* AlN(0001), with NH2 on three in four of the top Al atoms and NH3 on the rest, reaction N-H* + SiMe3(NMe2) → N-SiMe3* + HNMe2 (SiMe3(NMe2) = (dimethylamino)trimethylsilane), 1.00 nm² cell, gas at 10 Pa: transition-state theory on HSE06-D3(BJ)//r2SCAN+rVV10 (remark: not checked against measurements; the polar slab has an unscreened field) Arrhenius activation energy of desorption of the gaseous product (250 °C) 0.34 eV, log10 of the rate constant of desorption of the gaseous product in s⁻¹ (250 °C) 12.4
* methylated amorphous SiO2 (a model of SiOCH), with 2.8 Si-CH3 and 1.4 OH per nm², reaction OH* + HCOOH → O2CH* + H2O, 1.45 nm² cell, gas at 10 Pa: transition-state theory on ωB97M-V//r2SCAN+rVV10 (remark: not checked against measurements; one patch of a glass that a learned potential made; the slab may have a lower form) Arrhenius activation energy of desorption of the gaseous product (250 °C) 0.25 eV, log10 of the rate constant of desorption of the gaseous product in s⁻¹ (250 °C) 12.4
* amorphous Si3N4 with 4.3×10¹⁴ cm⁻² NH2 and 4.3×10¹⁴ cm⁻² NH, reaction NH2* + triazole → C2H2N3* + NH3 (triazole = 1,2,4-triazole), cell footprint 1.16 nm², gas pressure set to 10 Pa: transition-state theory on ωB97M-V//r2SCAN+rVV10 (remark: not checked against measurements; its edge-sharing tetrahedra may be unusually reactive; one patch of a glass that a learned potential made; the slab has a lower form) Arrhenius activation energy of desorption of the gaseous product (250 °C) 0.36 eV, log10 of the rate constant of desorption of the gaseous product in s⁻¹ (250 °C) 11.4
* amorphous HfO2 with 6.7 OH per nm², reaction O-H* + HfI4 → O-HfI3* + HI at a full inhibitor layer of acetylacetone (enol) (bound by Hacac + OH* → C5H7O2* + H2O; 3.3 per nm²), less one molecule per cell,, 1.19 nm² cell, gas at 10 Pa: transition-state theory on ωB97M-V//r2SCAN+rVV10 (remark: not checked against measurements; one patch of a glass that a learned potential made; the separated products may be too high; with estimated vibrations) Arrhenius activation energy of desorption of the gaseous product (250 °C) 0.33 eV, log10 of the rate constant of desorption of the gaseous product in s⁻¹ (250 °C) 12.3